DFT (PBEsol) predicts that cinnabar HgTe has a formation energy from the elements of -0.1 eV per atom. Measurements on HgTe (cubic, F-43m) find a formation enthalpy of -32.2 kJ/mol, or -0.167 eV/atom (298 K).

DFT (PBEsol) gives FeAsS [P21/c] (-1.5% isotropic strain within the (001) plane) an energy relative to the unstrained structure of 8.476 meV per atom and an average in-plane normal stress (+ tensile, − compressive) of -6.725 GPa.

DFT (PBEsol) predicts that CuAsC2O6 [R-3] has a formation energy from the elements of -1.1 eV per atom.

DFT-LDA predicts that WMoN2 [Pmm2] has a formation energy from the elements of -0.6 eV per atom.

DFT (PBEsol) predicts that In2Al5As5Sb2 [R3m] (remark: without LO-TO splitting) has a highest phonon wavenumber at q = 0 (without LO–TO splitting) of 354 cm⁻¹.

DFT (PBEsol) gives HfSiC2 [P3m1] (+1% uniaxial deformation along [0001]) an a-axis length of 3.343 angstrom, a c-axis lattice parameter of 5.371 angstrom, a calculated density of 7.365 g/cm³, a mean nearest-neighbour (NN) spacing of 1.948 angstrom, a shortest Hf–neighbor distance in the first coordination shell of 2.074 angstrom and a longest Hf–neighbour distance in the first coordination sphere of 2.233 angstrom.

DFT-LDA gives PtNiAl3 [P3m1] (remark: doubtful: it includes the strain energy of another functional's geometry) a formation energy from the elements of -0.8 eV per atom.

PBE+D3(BJ) gives Ge2SiN4 [Pm] an electron effective mass of 0.38 mₑ.

MACE-MPA-0 (machine-learned potential) predicts that AuAg2Sn [Amm2] has a Hill shear modulus of 14.17 GPa and a Young's modulus E in the Hill approximation of 39.83 GPa.

PET-MAD-S 1.6+D3(BJ) (machine-learned potential) gives Li2Co3NbO8 [R-3m] (-2% uniaxial strain along [1-100]) an average volume per atom of 9 Å³/atom.

PBE+D3(BJ) gives TaPt3S6Se2 [P2/m] (remark: doubtful: the average over energy may be far from the value at the Fermi level itself, and can even change the other way) a near-Fermi-level density of states (DOS, window half-width ≈ 0.4 eV) of 0.331 states/eV per atom.

DFT (PBEsol) predicts that chalcopyrite-type ZnSnSb2 (2 GPa) (remark: without LO-TO splitting) has a highest phonon wavenumber at q = 0 (without LO–TO splitting) of 217 cm⁻¹.